{"compound": "HfZrNi4Al2", "space_group": "P-6m2", "method": "HSE06", "calculated bandgap [eV]": 0.0}
{"compound": "chalcopyrite AgInS2", "space_group": "#122", "method": "PET-OMAD-S (machine-learned potential)", "elastic modulus C44 [GPa]": 22.07, "highest Γ-point phonon frequency of the simulation cell [cm^-1]": 311.5, "VRH Poisson's ratio": 0.384, "polycrystalline longitudinal elastic wave velocity vl [km/s]": 4.030, "transverse sound velocity vt of the polycrystalline aggregate [km/s]": 1.749, "Debye temperature (elastic) [K]": 204.3, "measured": "Debye temperature 201 K (chalcopyrite)"}
{"compound": "Pb2BiNbO6", "space_group": "#12", "method": "MACE-MPA-0 (machine-learned potential)", "bulk elastic modulus [GPa]": 116}
{"compound": "LaHBrI", "space_group": "#160", "system": "in the LaFBrI lattice", "method": "PET-MAD-S 1.6+D3(BJ) (machine-learned potential)", "remark": "without LO-TO splitting", "highest phonon wavenumber at q = 0 (without LO–TO splitting) [cm^-1]": 793}
{"compound": "Pd2Mg3", "space_group": "P-3m1", "method": "LAK", "electronic density of states near the Fermi level (within about 0.2 eV) [states/eV per atom]": 0.370}
{"compound": "AuSbSe2", "space_group": "R-3m", "system": "on the lattice of AuIrSe2", "method": "HSE06", "calculated bandgap [eV]": 0.3}
{"compound": "MgAgZn2", "space_group": "#123", "system": "in the MgPdZn2 lattice", "method": "HISS", "calculated bandgap [eV]": 0.0}
{"compound": "BaSrAlNbO6", "space_group": "F-43m", "method": "PBEsol", "formation energy [eV atom⁻¹]": -3.1}
{"compound": "Pb2GeS2Se", "space_group": "I4/mmm", "method": "r²SCAN", "mass density [g/cm3]": 6.909, "⟨dNN⟩ [angstrom]": 2.819, "lattice parameter a [angstrom]": 4.139, "cell length c [angstrom]": 17.68, "avg. NN distance at the Ge site (6 neighbors) [angstrom]": 2.852}
{"compound": "CaZr2TeO8", "space_group": "#65", "system": "-3% equibiaxial strain in (001)", "method": "PBEsol", "calculated lowest direct band-gap energy E_dir [eV]": 2.761}
{"compound": "ScZr2Al", "space_group": "#119", "method": "HSE06", "remark": "without LO-TO splitting", "highest phonon wavenumber at q = 0 (without LO–TO splitting) [cm^-1]": 257}
{"compound": "t-Se", "method": "HSE06+D3(BJ)", "calculated bandgap [eV]": 1.5, "measured": "band gap 1.79 eV (hexagonal, polycrystal, 298 K, indirect, from fit to absorption edge, photovoltaic absorption edge)"}
{"compound": "C54 TiGe2", "system": "+2% equibiaxial strain in (100)", "method": "r²SCAN", "minimum optical phonon frequency ω_min at the Γ point (imaginary modes negative) [cm^-1]": 96.67}
{"compound": "ordered Ge0.5SiSn0.5PbC2", "space_group": "#1", "method": "HSE06", "calculated lowest direct band-gap energy E_dir [eV]": 1.306}
{"compound": "Pt2Mg3In", "space_group": "Pn-3m", "method": "r²SCAN", "mass density [g/cm3]": 7.760, "⟨dNN⟩ [angstrom]": 2.718, "lattice parameter a [angstrom]": 6.277, "average distance from In to its 4 nearest neighbors [angstrom]": 2.718, "average distance from Mg to its 4 nearest neighbors [angstrom]": 2.718}
{"compound": "NaKPdH2", "space_group": "#107", "method": "HSE06", "calculated bandgap [eV]": 0.6}
{"compound": "MgZn2In2O6", "space_group": "R3m", "method": "MACE-MPA-0 (machine-learned potential)", "cell volume per atom [Å3/atom]": 13}
{"compound": "Co2Ag3", "space_group": "#166", "method": "r²SCAN", "magnetization M [μB/atom]": 0.8}
{"compound": "Al2AsSb", "space_group": "I-42d", "system": "-1.2% biaxial strain in the (001) plane", "method": "r²SCAN", "energy relative to the unstrained structure [meV atom⁻¹]": 2.454, "mean in-plane stress (negative in compression) [GPa]": -1.274}
{"compound": "Mn3ZnO4", "space_group": "P-43m", "method": "HISS", "remark": "not the ground state", "highest Γ-point phonon frequency of the simulation cell [cm^-1]": 545.2, "max. atomic spin moment ms [μB]": 4.318, "ΔH_mix relative to ZnO (F-43m) and MnO (F-43m) [meV atom⁻¹]": -4.917}
{"compound": "stannite-type Ag2ZnGeS4", "method": "HSE06", "calculated bandgap [eV]": 1.7, "measured": "band gap 2.5 eV (tetragonal)"}
{"compound": "L21 HfAu2In", "method": "SCAN", "calculated bandgap [eV]": 0.0}
{"compound": "AuIn3As2Te2", "space_group": "P-4m2", "system": "+6.75% shear strain between [110] and [001]", "method": "PBEsol", "energy relative to the unstrained structure [meV atom⁻¹]": 11.28, "tangential stress [GPa]": 1.732}
{"compound": "ordered Hf0.5Zr0.5TiAs", "space_group": "#107", "system": "under an applied pressure of 2.5 GPa", "method": "PBEsol", "remark": "without LO-TO splitting", "highest phonon wavenumber at q = 0 (without LO–TO splitting) [cm^-1]": 366}
{"compound": "NbAgCo3Ni", "space_group": "#160", "system": "+1.5% equibiaxial strain in (0001)", "method": "PBEsol", "cell volume per atom [Å3/atom]": 12}
{"compound": "Rb2HI", "space_group": "#123", "method": "PET-OMAD-S (machine-learned potential)", "cell volume per atom [Å3/atom]": 42}
{"compound": "K2NiF4-type Rb2MgF4", "method": "PBEsol", "remark": "without LO-TO splitting", "highest phonon wavenumber at q = 0 (without LO–TO splitting) [cm^-1]": 412}
{"compound": "ordered Cd0.125Hg0.375Zn0.5S", "space_group": "#156", "method": "TASK", "calculated bandgap [eV]": 1.3}
{"compound": "MgCuPdAu", "space_group": "Pmmm", "method": "PBEsol", "formation energy [eV atom⁻¹]": -0.5}
{"compound": "Lu3GaAlN5", "space_group": "#107", "method": "PET-OMat-S (machine-learned potential)", "cell volume per atom [Å3/atom]": 12}
{"compound": "Hf2Zr2O", "space_group": "#164", "method": "PBEsol", "minimum optical phonon frequency ω_min at the Γ point (imaginary modes negative) [cm^-1]": 25.67}
{"compound": "ScBiS3", "space_group": "R3c", "system": "-1.6% uniaxial strain along [1-100]", "method": "PET-OMAD-S (machine-learned potential)", "remark": "without LO-TO splitting", "highest phonon wavenumber at q = 0 (without LO–TO splitting) [cm^-1]": 332}